First-principles data

Si DB (three O back bonds) with the DB atom replaced by P near the interface of SiO₂ on the (0001) and (000-1) faces of 4H-SiC, 4.6 Å inside the amorphous SiO₂ layer from interface 1, which it forms with the Si face ((0001)) of 4H-SiC / DFT-r2SCAN (remark: one site in one model; one charge is only metastable; the same calculation in HSE06 missed its lab check) / thermodynamic transition level ε(+1/0) relative to the 4H-SiC valence band maximum -0.57 eV